Calculated properties

SiGe (space group F-43m) doped with 8.7×10²⁰ cm⁻³ N occupying 3.7% of the Ge sublattice, chemically ordered alloy, ordered neutral dopants, lattice constants fixed at pristine r2SCAN values, dopant site symmetry 3m, SOC neglected by TASK on r2SCAN geometries (remark: not checked against measurements; another form is close in energy, and other methods may prefer it; one dopant per cell can't show mixed charge states) -> number of free carriers per dopant in the host's bands 0.00
niobium nitride (Nb2N) (space group P-31m), nickel diffusion by exchange with a vacancy, Nb sublattice, paired with V_Nb, rich limits at the elemental references or the onset of spontaneous vacancy formation, other compounds not considered by PBEsol on r2SCAN geometries (remark: the same calculation in r2SCAN missed its lab check; diffusion in real samples may be far faster) -> activation energy of diffusion with equilibrium vacancies (Nb-rich) 5.75 eV, activation energy of diffusion with equilibrium vacancies (N-rich) 4.14 eV
formation of [Ti(OH)2(H2O)4]⁺ by H⁺-coupled single-electron reduction of [Ti(OH)3(H2O)3]⁺ in water by r2SCAN-D4/SMD//B3LYP-D4 with 12 explicit outer waters (remark: the method's mean absolute error on like measurements is 0.30 V) -> standard reduction potential vs SHE -0.60 V
gas-phase dissociative ionization e⁻ + SiMe2Br → SiMeBr⁺ + CH3 + 2 e⁻ by PBE0-D3(BJ)//ωB97X-D3(BJ) (remark: not checked against measurements) -> thermochemical threshold energy at 0 K 10.83 eV
the aqueous cleavage of the Si-O bond of Si(OH)2-O in the ring Si(OH)2O(Si(OH)2O)2 (a cluster model of strained SiO2) by F⁻, 3 further explicit waters, etchant at 1 mol/L, associative path by ωB97M-V/SMD//B3LYP-D4 (remark: this method missed its lab check) -> gas-phase electronic part of the Gibbs energy barrier at 25 °C 0.9 kJ/mol, continuum solvation part of the Gibbs energy barrier at 25 °C 40.9 kJ/mol, zero-point part of the Gibbs energy barrier at 25 °C 3.9 kJ/mol, thermal enthalpy part of the Gibbs energy barrier at 25 °C -2.8 kJ/mol, entropic (-TΔS) part of the Gibbs energy barrier at 25 °C 7.4 kJ/mol
Si-O bond breaking by H2O in the water-solvated SiF3-OSiF3 cluster model of SiO2, associative reaction in pure water with 3 more waters included explicitly by B3LYP-D4/C-PCM (remark: this method missed its lab check) -> Gibbs energy rise at 25 °C (between the two points that set ωB97M-V's barrier) 22.8 kJ/mol
Ga vacancy with added H near the interface of amorphous Al2O3 on amorphous InGaZnO4, 2.2 angstroms inside the InGaZnO4 (amorphous) from interface 1 by r2SCAN meta-GGA (remark: one site in one model; an unsure charge correction; the passivant doesn't stay bonded at the defect; includes a wider rearrangement of the stack; not checked against measurements) -> binding energy (positive if bound) relative to a free H atom (Fermi level at mid-gap of amorphous InGaZnO4) 4.47 eV
SiBr2CH3 adsorbed on the Si-terminated HfSi(210) surface (b < c < a) by rev-vdW-DF2 -> shortest bond from adsorbate Si to surface Hf 2.62 Å, shortest bond from adsorbate Br to surface Hf 2.75 Å, C-H bond length within the adsorbate 1.10 Å, C-Si bond length within the adsorbate 1.89 Å, longest Si-Br bond length within the adsorbate 2.51 Å
HfO2 in the polar orthorhombic Pca2_1 phase, +1% biaxially strained (101) film, homogeneous polarization reversal along the T-phase path by r2SCAN+rVV10 -> volume per cation site (at the transition state) 33.28 Å³, calculated band gap (at the transition state) 5.24 eV
WH3⁻ + H dissociation channel of electron attachment to an isolated WH4 molecule by CCSD(T)//ωB97X-D3(BJ) (remark: not checked against measurements) -> thermochemical threshold energy at 0 K 1.96 eV
conversion of Ta(NH)I4* to Ta(HI)NI3* on N-terminated ε-TaN(10-11) by optB88-vdW//rev-vdW-DF2 (remark: this method puts whole depositions too far uphill) -> reaction energy (each species adsorbed separately) 2.18 eV
gas-phase dissociative electron attachment e⁻ + SiH3(OPh) → SiH3 + OPh⁻ by r2SCAN-D4//ωB97X-D3(BJ) (remark: not checked against measurements) -> thermochemical threshold energy at 0 K 1.47 eV
cobalt silicide (CoSi2) (space group Fm-3m), free-standing 0.71 nm thick (100) film, 5 atomic planes, Si termination on each side, ordered N adsorption on the top surface at 7.1 atoms nm⁻², [001] transport at 300 K by PBEsol on rescaled r2SCAN geometries (remark: not checked against measurements) -> ballistic conductance per width 5.35 G₀/nm, ballistic conductance per cross-sectional area 0.585 ×10¹⁵ S/m², ratio to the bulk's ballistic conductance per area 0.726, ratio to the bulk's conductivity (at the same constant relaxation time) 0.495, ratio to the clean film's ballistic conductance (along the same crystal direction) 0.717
the product complex of the gas-phase ligand exchange SiH2Cl2 + Al(C2H5)3 → SiHCl2CH2CH3 + AlH(C2H5)2, singlet by ωB97X-D3(BJ) -> Al-H distance (bond that the reaction forms) 1.61 Å, Al-H Mayer bond order (bond that the reaction forms) 0.88
PtSe2/Ga2S3 heterobilayer with polar α-In2Se3-type Ga2S3, 1×1/1×1 stacking, polar layer strained to match, polarization pointing toward PtSe2 on its tetrahedral side by HSE06 on r2SCAN+rVV10 geometries (remark: not checked against measurements) -> valence band offset (PtSe2's edge minus the polar layer's) 0.105 eV, valence band edge of PtSe2 relative to the vacuum below the polar layer -7.543 eV, conduction band offset (PtSe2's edge minus the polar layer's) -0.511 eV, conduction band edge of PtSe2 relative to the vacuum below the polar layer -5.577 eV
reaction Al(CH3CH(CH2)CH3)2(iPr-amd)* → Al(CH3CH(CH2)CH3)2* + iPr-amd* on Al/Co-terminated CoAl(110), iPr-amd: N,N'-diisopropylacetamidinate by RPBE//rev-vdW-DF2 (remark: this method puts whole depositions too far uphill) -> reaction energy (each species adsorbed separately) -0.82 eV
F-covered amorphous Al2O3 (7.2 F atoms/nm²), reaction AlI2* + F* → Al vacancy + AlFI2(g) at a top Al atom (originally bonded to 2 O and 2 F), lateral cell area of 1.11 nm² by ωB97M-V//r2SCAN+rVV10 (remark: not checked against measurements; a state may be metastable; one patch of a glass that a learned potential made; the surface is metastable, as it has a lower form) -> desorption energy of the etch product 3.02 eV
diamond cubic Si, nitrogen interstitial, total magnetic moment 0 μB for q = +1 and 1 μB for q = 0 by r2SCAN meta-GGA (remark: such values missed their lab check) -> relaxation energy (charge +1, from the geometry of charge 0) 0.14 eV, Huang Rhys factor (charge +1, from the geometry of charge 0) 7.5, effective phonon energy (charge +1, along the +1/0 configuration coordinate) 19 meV, relaxation energy (charge 0, from the geometry of charge +1) 0.09 eV, Huang Rhys factor (charge 0, from the geometry of charge +1) 4.0, effective phonon energy (charge 0, along the +1/0 configuration coordinate) 23 meV
rearranged form of bare β-Ga2O3(010), after adsorbing 10.2 HCl per nm², reaction HCl(g) → HCl(surface, split or whole), 1.37 nm² cell by r2SCAN+rVV10 (remark: not checked against measurements; a rebuilt layer, which a real surface needn't reach) -> mean reaction energy (from zero up to this coverage) -1.58 eV, mean reaction energy (from 7.3 per nm² up to this coverage) -0.63 eV
the reaction MoNF4* → MoNF3* + F* on Mo/N-terminated β-Mo2N(001) by harmonic transition-state theory on rev-vdW-DF2 (remark: this method missed its lab check on barriers; the barrier may be too low, as DFT didn't follow the whole path) -> log10 of the forward rate constant in s⁻¹ (200 °C) 9.8, log10 of the forward rate constant in s⁻¹ (300 °C) 10.3, log10 of the forward rate constant in s⁻¹ (400 °C) 10.7, log10 of the backward rate constant in s⁻¹ (300 °C, per site at unit coverages) 5.4
C54 TiSi2(001) / 4 atomic planes of W2N (fcc metal with ordered N in half of its octahedral holes)(001) / C54 TiSi2(001) junction, bottom to top, 7:8:7 surface-cell matching, strain up to 2.5%, close-packed rows rotated by 14° then 14° from one crystal to the next, a < b < c by r2SCAN meta-GGA (remark: an idealized interface; a layer is distorted or partly rebuilt) -> interlayer spacing (between the W2N and the upper TiSi2) 2.26 Å, shortest N-Si distance (between the W2N and the upper TiSi2) 2.77 Å, shortest N-Ti distance (between the W2N and the upper TiSi2) 2.22 Å, shortest W-Si distance (between the W2N and the upper TiSi2) 2.42 Å, shortest W-Ti distance (between the W2N and the upper TiSi2) 2.61 Å
the gas-phase dissociative ionization e⁻ + CF3CHO → CF2CHO⁺ + F + 2 e⁻, parent molecule: trifluoroacetaldehyde by CCSD(T)//ωB97X-D3(BJ) -> thermochemical threshold energy at 0 K 14.04 eV
4H-SiC(0001):H (one Si–H bond per topmost Si), RuO4 adsorbed, lateral cell area: 0.98 nm² by r2SCAN+rVV10 (remark: on the hexagonally stacked one of this polytype's two terraces) -> change in the cell's dipole moment on adsorption (positive if its positive end points outward) -0.03 e Å, zero-point correction to the adsorption energy 0.01 eV
In dangling bond with two As and one O back bonds near the interface between HfO2 and In-terminated InAs(001), 0.3 Å into the InAs from interface 1, the upper cation-terminated (001) face of InAs against HfO2, total charge 0, reaction: In• + H2 → In-H + H by HISS (remark: one path at one site in one model; the released atom ends up bonded, not free; not checked against measurements) -> energy of the initial state relative to the neutral dangling bond alone and H2 in the gas 0.18 eV, energy of the transition state relative to the neutral dangling bond alone and H2 in the gas 1.66 eV, energy of the final state relative to the neutral dangling bond alone and H2 in the gas 1.30 eV, reaction energy from separated reactants to separated products 1.83 eV